Computed values

Calculations on C54 TiSi2 (space group Fddd) with the RPA on two polymorphs (on r2SCAN's orbitals) yield an energy above the other polymorph in the random phase approximation of 5 meV per atom.
With r2SCAN meta-GGA, we obtain for the (100) surface of NaLi6Au5 (space group Immm) a work function Φ of 3.2 eV.
Calculations on ordered Mg0.5Cd0.5SnP2 (space group I-4) with r2SCAN meta-GGA yield an atomic volume of 25 A^3/atom.
Calculations on the Ca-Pt-Ga compound CaPt4Ga2 (space group I4/mmm) with r2SCAN meta-GGA yield a shear modulus of elasticity of 26 GPa and an elastic modulus of 73 GPa.
With r2SCAN0, we obtain for Y8WSi7O28 (space group Cm) (remark: the magnetic order is undecided) a site magnetic moment (max.) of 0.76 μB and a magnetization of 0.04 T.
Calculations on ordered In0.5Ga0.5Br2 (space group P2/c) with G0W0@r2SCAN (with r2SCAN's spin-orbit coupling added) yield a calculated lowest direct G₀W₀ quasiparticle gap including SOC of 4.91 eV and a calculated offset of the smallest direct gap above the band gap in G0W0 with SOC of 0.11 eV.
With r2SCAN+rVV10, we obtain for Sc2Ge (space group Pnma) an E_f of -0.8 eV per atom.
With HSE06 hybrid DFT, we obtain for a neutral tellurium-site vacancy (V_Te) in copper magnesium indium telluride CuMgInTe3 (space group I-42d) (Te-rich regime) a ΔE_f of 2.1 eV.
Calculations on the (0001) facet of Th-Al compound ThAl3 (space group P6_3/mmc) with r2SCAN meta-GGA yield a work function Φ of 3.8 eV.
With r2SCAN meta-GGA, we obtain for the (10-12) facet of Th-Fe-Al compound ThFe3Al2 (space group P6/mmm) a surface formation energy of 1.8 J m-2.
Calculations on Sr5Si2N6 (space group C2/c) with HSE06 hybrid DFT yield a calculated lowest direct bandgap of 2.67 eV, a calculated E_g^SOC of 2.52 eV, a density of 4.48 g cm⁻³ and an energy above the convex hull of competing phases of -63 meV per atom.
Calculations on the (010) facet of iron aluminum silicide Fe3Al2Si3 (space group P-1) (spin-paired calculation) with r2SCAN meta-GGA yield a surface formation energy of 2.0 J m-2.
Calculations on the (31-3) facet of copper mercury indium selenide CuHg2InSe4 (space group Cm) with r2SCAN+rVV10 yield a surface formation energy of 0.4 J m-2.
With r2SCAN meta-GGA, we obtain for the Sr-Cu-Al compound SrCu3Al5 (space group Cmcm) a lowest antisite pair formation energy of 0.52 eV.
Calculations on TiFeGe2 (space group Pbam) with r2SCAN meta-GGA yield a net magnetization of 0.0 μB per atom.
Calculations on the (10-14) facet of lanthanum nickel cobalt oxide La2NiCoO6 (space group R-3) with r2SCAN meta-GGA yield a surface formation energy of 1.3 J m-2.